We ran DD-PBE0 on oxygen vacancy in amorphous indium–gallium–zinc oxide (In:Ga:Zn atomic ratio 1:3:6) (154-atom model no. 7) (remark: a learned potential made the glass; not checked against measurements) and found that its energy of the conduction band minimum relative to the (+2/0) transition level, between each charge state's most favourable site is 0.64 eV.

When a substitutional nitrogen impurity (N_O) in an amorphous oxide of Ga and Zn in the atomic ratio 5:1 (in place of an O atom that had two Ga neighbors at 1.84 and 1.86 Å and one Zn neighbor at 2.03 Å) is calculated with DD-PBE0 (remark: a learned potential made the glass; not checked against measurements, and a related check on crystals missed; one site in one model), the transition level ε(+/−) measured down from the CBM is 2.30 eV and the transition level ε(+/−) measured from the VBM is 2.65 eV.

When chlorine incorporated in place of oxygen in an amorphous oxide of In, Ga and Zn in the atomic ratio 1:1:4 (O site with Ga–O = 1.82 Å and Zn–O = 1.90, 1.94 Å before defect formation) is calculated with r2SCAN meta-GGA (remark: a learned potential made the glass; not checked against measurements; one site in one model), the transition level ε(+/−) measured down from the CBM is -0.57 eV.

We ran HSE06 (relaxed in HSE06) on nitrogen incorporated in place of oxygen in an amorphous oxide of In, Ga and Zn in the atomic ratio 2:1:3 (O site with d(O–Ga) = 1.87 Å and d(O–Zn) = 1.97, 2.02, 2.20 Å in the defect-free cell) (remark: a learned potential made the glass; not checked against measurements, and a related check on crystals missed; the RPA puts such levels lower in energy; one site in one model) and found that its transition level ε(+/−) measured down from the CBM is 0.79 eV.